{"formula": "MgO4Ti2", "sg": "R3m", "xc": "DFT (r2SCAN)", "enthalpy of formation [eV/atom]": -3.10}
{"formula": "CoNSr", "sg": "P42/mmc", "xc": "DFT (r2SCAN)", "volumetric mass density [g/cc]": 5.26, "energy relative to competing phases [meV atom⁻¹]": 10, "cohesive energy Ec [eV/atom]": 4.35, "Fermi-level density of states [per eV per atom]": 0.06}
{"formula": "Se4SiZn2", "sg": "I-4", "xc": "the RPA on the bulk modulus (on r²SCAN's orbitals)", "random phase approximation (RPA) bulk modulus B [GPa]": 46.4}
{"formula": "TiCoP", "sg": "Pnma", "xc": "DFT (r2SCAN)", "shear elastic modulus [GPa]": 142, "elastic modulus (E) [GPa]": 352}
{"formula": "CaLaPt", "sg": "P4/mmm", "xc": "DFT (r2SCAN)", "enthalpy of formation [eV/atom]": -0.88}
{"formula": "AlN3Zr4", "sg": "P63/mmc", "xc": "DFT (r2SCAN)", "magnetic moment [μB per atom]": 0.00}
{"formula": "Ti3WC4", "sg": "R-3m", "xc": "the RPA on formation and cohesion (on r²SCAN's orbitals)", "cohesive energy in the random-phase approximation [eV/atom]": 7.05}
{"formula": "La2Ru5B4", "sg": "Fmmm", "xc": "DFT (r2SCAN)", "enthalpy of formation [eV/atom]": -0.49}
{"formula": "Cs2PbBr4", "sg": "I4/mmm", "xc": "hybrid DFT (HSE06)", "calculated band gap [eV]": 2.75}
{"formula": "half-Heusler PdSnZr", "xc": "AMSET (on r²SCAN's bands)", "μe in the photovoltaic cell [cm²/Vs]": 203.9, "hole mobility (μh) of the cell's absorber [cm²/Vs]": 98.1}
{"formula": "Ge4Ta3Zr2", "sg": "P21/c", "case": "compare: elements", "xc": "RPBE", "RPBE band gap [eV]": 0.00}
{"formula": "F4Li2OV", "sg": "Cmcm", "xc": "r²SCAN+U", "enthalpy of formation [eV/atom]": -3.01}